crystal; case; functional; remark; k∥-conserving fraction of electron reflection; fraction of electrons undergoing interband reflection
rough fcc Cu(100) surface with 0.25 monolayer of self-adatoms randomly distributed over lattice sites; ensemble average over 2 supercells, each 102 Å² in surface area; r2SCAN; not checked against measurements; 0.46; 0.00